CoGaSc4 (C2/c) by r2SCAN → relative change in magnetic moment per unit volumetric strain, (dM/M)/(dV/V) 1.37, incompressibility K 61.6 GPa
B2CU (R-3m) by r2SCAN → stiffness coefficient c11 456 GPa, stiffness coefficient c12 71.8 GPa, stiffness coefficient c13 68.5 GPa, stiffness coefficient c33 308 GPa, stiffness coefficient c44 108 GPa, stiffness coefficient c14 2.9 GPa
O9P2Sb2Zn (P212121), 121Sb Mössbauer spectrum by r2SCAN → mean isomer shift δ with respect to InSb -4.97 mm/s
AsAu2Ba2P (P-6m2) by r²SCAN+rVV10 → mean Ba Bader volume 25.7 Å^3, mean Au Bader volume 26.8 Å^3, mean As Bader volume 26.7 Å^3, mean P Bader volume 25.7 Å^3
Ac2CClN3 (Cmmm) by r2SCAN → CBM effective mass 1.00 m_0
AgGe4Pt3Sr2 (P-4m2) by r2SCAN → per-atom electron population of the occupied Pt(5d) states 9.0, Pt 5d-band center vs. EF (occupied states) -3.70 eV, per-atom electron population of the occupied Ag(4d) states 9.8, Ag 4d-band center vs. EF (occupied states) -5.45 eV, per-atom electron population of the occupied Ge(4s) states 1.6, Ge 4s-band center vs. EF (occupied states) -8.87 eV
AuBi2Y (P4/nmm) by r²SCAN+rVV10 → ΔHf -0.57 eV per atom
Mn2Ti3O8 (C2/m) by r²SCAN+U → CBM effective mass 2.30 m_0
ClInSb2Se4 (C2/m) by r²SCAN+rVV10 → ΔHf -0.57 eV per atom
CrF6In (R-3) by GW (G₀W₀@r²SCAN) → calculated energy gap 6.04 eV
Ge3La2PPt4 (P-4m2) by r2SCAN → real dielectric function ε1(633 nm) 0.66, Im(ε) at 633 nm 15
C3Mo2Nb2 (C2/m) by r2SCAN → stiffness coefficient c44 142 GPa, stiffness coefficient c55 71.4 GPa, stiffness coefficient c66 199 GPa, stiffness coefficient c15 79.4 GPa, stiffness coefficient c25 22.5 GPa, stiffness coefficient c35 22.1 GPa
F6InMgMo (P-31c) by HSE06 → calculated energy gap 4.00 eV
BaSrAg2S2F2 (P4mm) by r2SCAN → shortest Sr–F distance 2.48 Å, shortest Ba–F distance 2.63 Å, shortest Ag–S distance 2.68 Å
Al2Ba3HfO8 (P-3m1) by r2SCAN → bulk modulus K 112 GPa
Ca2Pd3PtSn4 (P-4m2) by r2SCAN → product of resistivity and electron mean free path along the least favourable axis 37.5 ×10⁻¹⁶ Ω m²
Ag2AlCa8 (C2/m) by r2SCAN → intensity reflection coefficient at 450 nm 62 %, intensity reflection coefficient at 550 nm 69 %, intensity reflection coefficient at 633 nm 68 %, intensity reflection coefficient at 650 nm 68 %
AgSi3Sr (I4mm) by r2SCAN → avg. Im ε_inter for λ from 800 to 2500 nm 21
La2Pd3PtSn2 (P3m1) by r2SCAN → bulk modulus K 92 GPa
C9H9NO2S (P-1) by r²SCAN+rVV10 → CBM effective mass 5.10 m_0
Ba3Pt7Al2 (R-3m) by r2SCAN → ε″ (interband, 0.5 eV) 68, ε″ (interband, 0.75 eV) 44, ε″ (interband, 1 eV) 32, ε″ (interband, 1.25 eV) 28, ε″ (interband, 1.5 eV) 26, ε″ (interband, 2 eV) 18
NaV4O8 (Cm) by HSE06 → calculated energy gap 1.46 eV
AgLiSb2Se4 (P2/m) by r²SCAN shifted to the HSE06 gap → RI at 589 nm (almost normal to the bc plane) 5.12, real part of the refractive index for E ∥ b at 589 nm 6.09, refractive index at 589 nm at 10° to the c axis 6.26
NaO6TaY2 (R3) by r2SCAN → bandgap (r2SCAN, SOC not included) 5.03 eV
AcBi2KLi2 (P-3m1) by r²SCAN+rVV10 → V/N 31.3 Å3/atom
AgCl6W (P-1) by r²SCAN+U+rVV10 → per-atom electron population of the occupied Ag(4d) states 9.9, occupied Ag 4d band center relative to the valence band maximum -2.44 eV, per-atom electron population of the occupied W(5d) states 4.1, per-atom electron population of the occupied Cl(3p) states 5.4, occupied Cl 3p band center relative to the valence band maximum -3.27 eV
BCo3GeY (P6/mmm) by r2SCAN → stiffness coefficient c11 322 GPa, stiffness coefficient c12 116 GPa, stiffness coefficient c13 95.3 GPa, stiffness coefficient c33 374 GPa, stiffness coefficient c44 104 GPa
ordered Hf0.25Zr0.75S2 (R-3m) by r²SCAN+rVV10 → stiffness coefficient c11 142 GPa, stiffness coefficient c12 28.6 GPa, stiffness coefficient c13 9.6 GPa, stiffness coefficient c33 32.1 GPa, stiffness coefficient c44 4.1 GPa, stiffness coefficient c14 1.1 GPa
PbS2Tl2 (P-3m1) by HSE06 → calculated energy gap 0.17 eV
Ti2Si (P63/mmc) by r2SCAN → CIELAB lightness L* 78, CIE 1976 a* coordinate -2, b* coordinate in CIELAB colour space 2, CIELAB chroma C* 3
F8Na2RbSn (P2/m) by HSE06 → calculated energy gap 4.55 eV
As2BeGaK (C2/m) by r2SCAN → energy separation between the two highest valence bands 0.00 eV